an O vacancy in amorphous In-Hf oxide (In:Hf = 5:1), mean over 6 sites with 3 In + 1 Hf around the O site by DFT-HSE06 (remark: a learned potential made the glass; not checked against measurements; the RPA puts such levels lower in energy; leaves out sites that trap nothing; some of its traps are shallow in r2SCAN, and may ionise in a larger cell) -> transition level (0/2+) below Ec -0.57 eV, CTL (+2/0) depth from the CBM, including any downhill hop at each charge -0.80 eV
interstitial O in amorphous In-Ga oxide (In:Ga = 1:5), at a site where it rests at charge 0 as a peroxide ion, with O bonded to Ga at 2.00 Å, Ga at 2.09 Å, and O bonded to Ga at 1.87 Å, Ga at 1.99 Å by HSE06 (relaxed in HSE06) (remark: a learned potential made the glass; not checked against measurements, and a related check on crystals missed; the RPA puts such levels lower in energy; one site in one model; includes a lasting rearrangement of the glass) -> transition level (2-/0) below Ec 1.39 eV
Zn on B's site beside an adatom of H in free-standing monolayer h-BN by r2SCAN+rVV10 (remark: the conduction band edge is a weakly bound state; such values missed their lab check) -> donor level (0/+) below Ec 5.71 eV, acceptor level (-/0) below Ec 1.60 eV, double acceptor level (2-/-) below Ec -0.28 eV
tetragonal GeSi3 [P-4m2], Be atom occupying a Ge lattice site, alloy with an ordered atomic arrangement by DD-RSH-CAM (remark: may be too deep; a charge may not be stable; this method missed its lab check) -> double acceptor level (2-/-) below Ec 0.29 eV
one N atom replacing one O atom in amorphous Ga-Zn oxide (Ga:Zn atomic ratio 1:1), O site originally coordinated by three Ga atoms at 1.85, 1.86 and 1.87 Å by HSE06 (relaxed in HSE06) (remark: a learned potential made the glass; not checked against measurements, and a related check on crystals missed; one site in one model) -> donor level (0/+) below Ec 1.47 eV, acceptor level (-/0) below Ec 1.29 eV, transition level (-/+) above Ev 1.79 eV, donor level (0/+) above Ev 1.70 eV, acceptor level (-/0) above Ev 1.88 eV
alpha-quartz GeO2 [P3121], B on O's site by DFT-HSE06 (remark: the host's gap may be too narrow) -> transition level (-/+) below Ec 1.19 eV
ferroelectric NbLiO3, B atom occupying an O lattice site by DD-RSH-CAM -> transition level (-/2+) below Ec 0.93 eV, transition level (3-/-) below Ec 0.62 eV
F on O's site in amorphous In-Zn oxide (In:Zn = 1:5), at an O site originally bonded to Zn at 1.96 Å, Zn at 1.99 Å, Zn at 2.01 Å, Zn at 2.09 Å by HSE06 (relaxed in HSE06) (remark: a learned potential made the glass; not checked against measurements; one site in one model; one of its charges may have a lower form; includes a lasting rearrangement of the glass) -> transition level (-/+) below Ec -1.33 eV